crystal	space group	functional	enthalpy of formation [eV/atom]
Ge5Sn3	R3m	HSE	0.06
RbGeAs	P3m1	SCAN+rVV10	-0.34
Y2CF2	P-3m1	PET-MAD-S 1.6 (machine-learned potential)	-2.76
Mg2Nb2Se7	C2/m	MS1	-0.73
SrZnSi3	I4mm	PET-OMAD-S (machine-learned potential)	-0.24
Hf3Zn2CdGa6	C2/m	PET-OMat-S (machine-learned potential)	-0.33
Ba2MgCdPt4In2	C222	DFT-LDA	-0.68
MgBe2ZnSe4	P-42m	PET-OMat-S (machine-learned potential)	-0.84